First-principles data

r²SCAN run on Nb3Si2 (P4/mbm) finished: EPC constant λ = 0.67, Σλ_ν/λ for the three lowest phonon branches (ν = 1–3) = 26 %, superconducting transition temperature = 5.1 K, anisotropic T_c = 5.3 K, superconducting transition temperature from the McMillan formula = 5.5 K, superconducting transition temperature from the Allen–Dynes formula = 5.6 K
r²SCAN with spin–orbit coupling run on hexagonal Zn4InGaO7 (P6_3/mmc) finished: intrinsic Seebeck coefficient at 900 K = -713 μV K⁻¹
r²SCAN run on monoclinic PtSiSb (P2_1/c), 600 K finished: single-grain lattice thermal conductivity κ_l (a axis, 100 nm grain) = 5.2 W/m·K, lattice thermal conductivity κ_L of an individual 100 nm crystallite along the b axis = 6.8 W/m·K, intragranular κ_lat along the c axis (grain size 100 nm) = 5.6 W/m·K
r²SCAN run on LiHoP4O12 (C2/c) finished: static ε_r = 6.3